insertion reaction GaF3 + GeH2 → Ga(GeH2F)F2 in the gas phase
functional: ωB97X-D3(BJ)
Ga–F distance in the product (broken bond): 3.35 angstrom
MBO of the broken Ga–F bond in the product: 0.03
Ga–Ge internuclear separation for the product's new bond: 2.41 angstrom
Mayer bond order of the product's new gallium–germanium bond: 0.93
Ge–F internuclear separation for the product's new bond: 1.75 angstrom
Mayer bond order of the product's new germanium–fluorine bond: 0.92